DFT results

| compound | system | method | remark | lattice thermal conductivity at 300 K for a defect concentration of 1 × 10¹⁷ cm⁻³ [W m⁻¹ K⁻¹] | κ_ph (T = 300 K, n_def = 1 × 10¹⁸ cm⁻³) [W m⁻¹ K⁻¹] | phonon thermal conductivity at 300 K and a defect density of 1 × 10¹⁹ cm⁻³ [W m⁻¹ K⁻¹] | lattice thermal conductivity at 300 K for a defect concentration of 1 × 10²⁰ cm⁻³ [W m⁻¹ K⁻¹] |
|---|---|---|---|---|---|---|---|
| cubic diamond (C) | substitutional W, neutral defect with 2 unpaired electrons | PBEsol (partly with r2SCAN force constants) + T-matrix and Boltzmann transport | the same calculation in r2SCAN missed its lab check; leaves out scattering by the defect's spin or reorientation; from a small supercell, whose images affect the defect strongly | 2300 | 2120 | 1370 | 403 |